DFT results

PET-MAD-S 1.6 (machine-learned potential) gives ZrTi4C4 [I4/m] (remark: without LO-TO splitting) a highest-frequency Γ mode without LO–TO splitting of 650 cm-1.
DFT (PBEsol) gives PtNi2Si4 [R-3m] (remark: without LO-TO splitting) a highest-frequency Γ mode without LO–TO splitting of 382 cm-1.
DFT (PBEsol) gives Ir2TaMg [P4/mmm] (remark: without LO-TO splitting) a highest-frequency Γ mode without LO–TO splitting of 351 cm-1.
HSE06 hybrid DFT gives uranium trisilicide (USi3) [Pm-3m] (remark: without LO-TO splitting) a highest-frequency Γ mode without LO–TO splitting of 320 cm-1.
DFT (PBEsol) gives Ba2PBr [R-3m] (remark: without LO-TO splitting) a highest-frequency Γ mode without LO–TO splitting of 214 cm-1.
PET-OMat-S (machine-learned potential) gives Zn2Co3Si [P-3m1] (remark: without LO-TO splitting) a highest-frequency Γ mode without LO–TO splitting of 299 cm-1.
PET-OMat-S (machine-learned potential) predicts that Ni2Cu2TiLa [P-3m1] (remark: without LO-TO splitting) has a highest-frequency Γ mode without LO–TO splitting of 242 cm-1.
rVV10 gives BiSnAu [R-3m] (remark: without LO-TO splitting) a highest-frequency Γ mode without LO–TO splitting of 115 cm-1.
MACE-MPA-0 (machine-learned potential) gives ordered In0.75Ga0.25Te0.5S0.5 [F222] (remark: without LO-TO splitting) a highest-frequency Γ mode without LO–TO splitting of 310 cm-1.
PET-OMat-S (machine-learned potential) gives Zn2Au3Nb [P4/mmm] (remark: without LO-TO splitting) a highest-frequency Γ mode without LO–TO splitting of 178 cm-1.
MACE-MPA-0 (machine-learned potential) gives SnGa2ZnO6 [R3] (remark: without LO-TO splitting) a highest-frequency Γ mode without LO–TO splitting of 625 cm-1.
DFT (PBEsol) gives Ga3Y [Pm-3m] (biaxial ε∥ = -1%, (001) plane) (remark: without LO-TO splitting) a highest-frequency Γ mode without LO–TO splitting of 219 cm-1.